First-principles data

Within r²SCAN, Rh at the Ti position in δ′-Ti2N (sublattice concentration 1/20) is found to have a substitution energy of 2.2 eV.
The (1 1 0) facet of NaCNS (Pnma, #62) (9.6 Å thick) was studied in PBEsol, where its electron affinity equals 1.9 eV.